{"formula": "CsKTe3", "sg": "Cmc21", "case": "(110) surface, 13.9 Å film", "xc": "HSE06@PBE", "calculated minimum direct band gap [eV]": 1.248}